## Al1 O3 Rh1(10-10) surface in P63/mmc
DFT-r2SCAN results
surface energy: 2.27 J/m²